Calculated properties

At the r²SCAN level, hcp copper (0001) (slab thickness = 8.3 Å) shows a density of states N(E) averaged over approximately E<sub>F</sub> ± 0.2 eV of 0.343 states/eV per atom. At the PBE0@PBE level, the (0001) surface plane of CO<sub>2</sub> (carbon dioxide) (P3<sub>1</sub>21, No. 152) (slab thickness = 6.1 Å) shows a valence band maximum below the vacuum level of 11.01 eV. According to GGA-PBE, the (11-20) surface of Ag2Cu3Cl4Br (R3m) (5.9 Å film) has an electron affinity of 4.17 eV. At the GGA-PBEsol level, a Se atom occupying an As lattice site (8-fold site) in Cd<sub>4</sub>RbAs<sub>3</sub> (R-3m, No. 166) (1-in-12 replacement) shows a lattice parameter a of 4.494 Å, a c-axis lattice parameter of 36.63 Å, a mean distance between the dopant and its 8 nearest neighbours of 2.985 Å and a relative change in volume per atom of 0.973 %. According to GGA-PBEsol, CuAu<sub>3</sub>Pd<sub>2</sub>SbSi<sub>3</sub> (Pm, No. 6) (remark: doubtful: the cell and its end members may not have kept one structure) has a mixing energy relative to Pd<sub>2</sub>Au<sub>3</sub>Cu<sub>2</sub>Si<sub>3</sub> and Pd<sub>2</sub>Au<sub>3</sub>Sb<sub>2</sub>Si<sub>3</sub> in the P2/m structure of 20.27 meV atom⁻¹. According to r2SCAN+rVV10, NiPdCoFe<sub>3</sub> (010) (Amm2, No. 38) (slab thickness = 5.3 Å) (remark: doubtful: it includes the strain energy of another functional's geometry) has a specific surface energy of 2.52 J/m². At the GGA-PBEsol level, Mn<sub>2</sub>Ba<sub>2</sub>OSe<sub>2</sub>F<sub>2</sub> (I4/mmm, No. 139) shows a calculated E<sub>g</sub> of 0.00 eV. According to r²SCAN, a neutral Ta vacancy in TaNbAsP (Imm2) (36-atom cell) has an average outward movement of the atoms coordinating the defect site of -0.013 Å and a greatest distance moved by any host atom of 0.091 Å. According to LDA, La<sub>3</sub>SiI<sub>5</sub> (100) (P-1, No. 2) (slab thickness = 7.8 Å) has a calculated E<sub>g</sub> of 0.00 eV. At the GGA-PBEsol level, LiZr (100) (P4/nmm, No. 129) (slab thickness = 9.0 Å) shows a work function φ of 3.08 eV. According to BLYP, anti-NiAs-type niobium(III) nitride (10-10) (slab thickness = 7.7 Å) has a calculated E<sub>g</sub> of 0.00 eV. Experiment gives bulk NbN (δ, cubic, Fm-3m) a band gap of 0 eV (a metal, no gap). At the LDA level, neutral antisite Sb on the As sublattice in GaIn<sub>2</sub>As<sub>2</sub>Sb (Cm, No. 8) (pure-element reservoirs, 30-atom supercell) (remark: doubtful: it includes the strain energy of another functional's geometry) shows an energy of formation of 0.18 eV.